Calculated properties

In experiments on unstrained SiC (6H, P63mc), the electron mass is 0.69 m_e. GFN1-xTB (tight binding) predicts that 8H-silicon carbide (+1.6% biaxial strain in the (10-10) plane) has a me* of 0.53 m_e.
PBEsol predicts that LaYAl2O6 in I-42m (-4.5% uniaxial strain along [001], other dimensions held) has a me* of 0.60 m_e.
LAK predicts that Cd2SnSiN4 in Pc (on the lattice of Zn2SnSiN4) has a me* of 0.24 m_e.
PBE+D3 predicts that CuAu-ordered Ga2PAs in P-4m2 (+0.8% biaxial strain in the (001) plane) has a me* of 0.05 m_e.
LDA predicts that trigonal lead zinc telluride PbZnTe2 in P3m1, trigonal (remark: doubtful: the gap is so narrow that the bands may be inverted) has a me* of 0.28 m_e.
r²SCAN gives ZrOS in F-43m a me* of 0.53 m_e.
PBE+D3(BJ) predicts that InGaS2 in R3m has a me* of 0.16 m_e.
PBE gives trigonal ordered Sc0.5Al1.5BN3 in P3m1, trigonal (at 8 GPa) a me* of 1.80 m_e.